| compound | system | method | remark | result |
|---|---|---|---|---|
| a-HfO2 slab with 6.7 surface OH per nm² | reaction O-[C5H13O2Si]* + Hf(NMe2)4 → O-Hf(NMe2)3* + [C5H13O2Si]NMe2* (Hf(NMe2)4 = tetrakis(dimethylamido)hafnium) at a full inhibitor layer of trimethoxy(propyl)silane (bound by Si(nPr)(OMe)3 + H* → SiC5H13O2* + CH4O; 2.5 per nm²), 1.19 nm² cell, gas at 10 Pa | transition-state theory on optB88-vdW//r2SCAN+rVV10 | not checked against measurements; from a constrained structure, not a true saddle; one patch of a glass that a learned potential made; with estimated vibrations | log10 of the rate constant of the reaction from the adsorbed state in s⁻¹ (250 °C) -26.2 |
| amorphous InGaZnO4 of low density (5.24 g/cm³) | Zn atom (bonded to 5 O; 2.97 Å from the defect) at interstitial H (charge -1; as a hydroxyl; nearest metals Ga at 2.6 Å, In at 2.7 Å, In at 2.7 Å, In at 2.9 Å and Zn at 3.0 Å) | r2SCAN | such values missed their lab check; a learned potential made the glass; metals trap two of the electrons, and in HSE06 such forms are almost never as stable as charge +1; includes a lasting rearrangement of the glass | quadrupole coupling C_Q of ⁶⁷Zn 9.7 MHz; field-gradient asymmetry η 0.53 |
| bond-breaking step that turns adsorbed TiHNCl into adsorbed TiHN plus chlorine adatom on N/Ti-terminated TiN(100) | - | harmonic transition-state theory on RPBE//rev-vdW-DF2 | - | log10 of the forward rate constant in s⁻¹ (200 °C) -1.3; log10 of the forward rate constant in s⁻¹ (300 °C) 1.1; log10 of the forward rate constant in s⁻¹ (400 °C) 2.9; log10 of the backward rate constant in s⁻¹ (300 °C, per site at unit coverages) 11.2 |
| Ru(cyclo[CH2CHCHCHCHCH])(CO)3 adsorbed on Ru(0001) precovered with 10.1 O per nm² | 1.59 nm² cell | r2SCAN+rVV10//rev-vdW-DF2 | the same calculation in rev-vdW-DF2 missed its lab check on clean surfaces | formation energy (against Ru(s), CH4(g), H2O(g) and H2(g)) 12.31 eV |
| a-Al2O3 slab with 7.2 surface OH per nm² | MoO2Cl2 adsorbed on a full inhibitor layer of CF3COOH (bound by CF3COOH + OH* → C2O2F3* + H2O; 3.6 per nm²), 1.11 nm² cell | HSE06-D3(BJ)//r2SCAN+rVV10 | not checked against measurements; one patch of a glass that a learned potential made; the slab has a lower form | molecular adsorption energy (negative if bound) -0.71 eV |
| adsorbate-free Mo(110) | C atom (bonded to H and 2 N, and to Mo of the surface) of intact adsorbed imidazole, coverage 0.89 per nm² | PBEsol ΔSCF on r2SCAN+rVV10 geometries | its lab check passed, but had no case like this | core-level C 1s binding energy (from the Fermi level, calibrated to one measured line) 285.33 eV |
| amorphous SiO2 surface bearing 4.1 OH per square nanometre | etch step (*O)3Si(OH) + SF4(g) → (*O)3SiF + SF3(OH)(g) (SF4 replacing OH), at a site where one Si atom starts bonded to O at 1.59, O at 1.61, O at 1.64, O at 1.65 Å, 1.45 nm² cell | r2SCAN+rVV10 | one patch of a glass that a learned potential made; one site of one small amorphous model; the surface is metastable, as it has a lower form | Si-F distance at the transition state (a bond that the reaction forms) 2.15 Å; O-S distance at the transition state (a bond that the reaction forms) 2.14 Å; F-S distance at the transition state (a bond that the reaction breaks) 2.46 Å; Si-O distance at the transition state (a bond that the reaction breaks) 1.71 Å; lower bound on the transition state's imaginary frequency 173 cm-1 |
| Ge_2O≡Ge dangling bond near the Ge(001)/GeO2 interface | 0.9 Å into the Ge from interface 1, total charge +1, reaction: Ge-H + H on an anion → bare Ge + H2 | r2SCAN | one path at one site in one model; the reactants have a lower arrangement; only H's modes are counted; not checked against measurements | zero-point correction to the forward barrier (with hydrogen) -0.127 eV; zero-point correction to the forward barrier (with deuterium) -0.090 eV; zero-point correction to the reverse barrier (with hydrogen) -0.006 eV; zero-point correction to the reverse barrier (with deuterium) -0.004 eV; zero-point correction to the reaction energy (with hydrogen) -0.121 eV; zero-point correction to the reaction energy (with deuterium) -0.086 eV |